Calculated properties

Crystal, Case, Theory, Remark, "Adsorption energy for molecular (undissociated) adsorption, negative if favorable [eV]"
amorphous SiO2 surface with an OH density of 4.1 nm⁻², "tris(cyclopentadienyl)lanthanum adsorbed, A = 1.45 nm² per cell", HSE06-D3(BJ)//r²SCAN+rVV10, not checked against measurements; one patch of a glass that a learned potential made; the slab has a lower form, -1.61